TlCeZnTe<sub>3</sub> [No. 63] / r²SCAN+rVV10 / formation enthalpy: -0.98 eV atom⁻¹